Simulation summary

According to vdW-DF-cx, a neutral Se vacancy in In4HgSeTe2 in P2/m (32-atom cell, from the pure elements) (remark: doubtful: it includes the strain energy of another functional's geometry) has a formation energy of 1.63 eV.
According to PET-MAD-S 1.6 (machine-learned potential), a neutral missing In atom (v_In) (5-fold site) in hexagonal Ba4 In6 Sr1 in P-6m2 (33-site supercell, all Δμ = 0 relative to the elemental phases) has a formation energy of 1.38 eV.
According to r²SCAN+SOC, a neutral missing Sc atom (v_Sc) in rhombohedral In4 La1 Sc1 Y2 in R-3m (32-site supercell, all Δμ = 0 relative to the elemental phases) has a formation energy of 1.24 eV.
At the vdW-DF2 level, a neutral In-on-Y antisite in Y6In2CO in Fm-3m (30-atom cell, from the pure elements) (remark: doubtful: it includes the strain energy of another functional's geometry) shows a formation energy of 1.77 eV.
At the r2SCAN level, a neutral Co interstitial (Co_i) in tetragonal Co2 Ga1 Y2 in P4/mbm (30-site supercell, all Δμ = 0 relative to the elemental phases) shows a formation energy of 1.17 eV.
At the PBEsol level, a neutral Pt vacancy (site 2 of 3) in Ti5Pt5Ge3Si2 in Imm2 (30-atom cell, from the pure elements) shows a formation energy of 3.35 eV.
At the SevenNet-0 (machine-learned potential) level, a neutral W-on-Pd antisite (W_Pd) (site 3 of 5) in tetragonal Mn1 Pd14 W1 in P4/mmm (32-site supercell, all Δμ = 0 relative to the elemental phases) shows a formation energy of -0.36 eV.
At the r2SCAN level, a neutral missing Sb atom (v_Sb) in hexagonal N2 S1 Sb1 Ti4 in P-6m2 (32-site supercell, all Δμ = 0 relative to the elemental phases) shows a formation energy of 1.29 eV.
At the MACE-MPA-0 (machine-learned potential) level, a neutral Pt vacancy in RhCo5Pt2 in I4/mmm (32-atom cell, from the pure elements) shows a formation energy of 2.33 eV.
According to HSE06, a neutral missing Zn atom (v_Zn) (4-fold site) in tetragonal Au4 Ga1 Sr2 Zn3 in P-4m2 (30-site supercell, all Δμ = 0 relative to the elemental phases) (remark: doubtful: it includes the strain energy of another functional's geometry) has a formation energy of 0.77 eV.
At the r2SCAN level, a neutral Al-on-Pt antisite in Sr3Pt4Al4 in I-42m (33-atom cell, from the pure elements) shows a formation energy of 2.24 eV.
According to MACE-MPA-0 (machine-learned potential), a neutral O vacancy in SrTiO3 in R-3c (40-atom cell, from the pure elements) (remark: doubtful) has a formation energy of 4.87 eV.